Simulation summary

compound & space group & case & theory & result \\
\hline
CdZnS$_2$ & P3m1, No. 156 & +3% uniaxial deformation along [11-20], cell otherwise fixed & PET-OMAD-S (machine-learned potential) & energy relative to the unstrained cell 5.590 meV/atom; uniaxial stress, positive in tension 2.677 GPa \\
Janus SnSSe & - & +1.6% biaxial strain in (0001), no Poisson relaxation & PBE+D3(BJ) & energy relative to the unstrained cell 5.190 meV/atom; mean in-plane stress, positive in tension 2.133 GPa \\